First-principles data

With PBEsol, we obtain for Li3B2C6 (space group Fmm2) a density of 2.26 g/cm³, a formation energy with respect to competing phases of 18 meV/atom and a density of states at the Fermi level of 0.12 per eV per atom.
Calculations on Ru2TiSn (space group #194) with Boltzmann equation in r2SCAN+rVV10 yield a proportion of κ_L due to wave-like phonon tunnelling at room temperature (Boltzmann equation, r2SCAN) of 5.42 % and an average relative linewidth ⟨Γ/ω⟩ at room temperature from the r2SCAN phonon Boltzmann equation of 3.03 %.
With r2SCAN, we obtain for Li2NiSi (space group P42/mmc) a shear modulus of elasticity of 53 GPa and a Young modulus of 133 GPa.
Calculations on Rh2WO6 (space group #136) with r2SCAN+U yield a shear modulus of elasticity of 92 GPa and a Young modulus of 246 GPa.